Computed values

Stillinger-Weber (force field) gives Cd2Zn5S4Se3 in #160 a volume of 22.4 Å³ per atom.